Calculated properties

* Mg2CdZn4O7 in R3m, -1.5% uniaxial strain along [0001]: GGA-PBEsol hole eff. mass (directional harmonic avg.) 0.537 m_0, elastic strain energy 1.590 meV per atom, uniaxial stress (+ tensile, − compressive) -2.571 GPa
* Zn2OCl2 in Fddd: r2SCAN meta-GGA (remark: doubtful) hole eff. mass (directional harmonic avg.) 1.295 m_0